TiMnRhGe in F$\bar{4}$3m, No. 216; r2SCAN; lowest zone-centre optic mode frequency (negative when imaginary) 215.0 cm^-1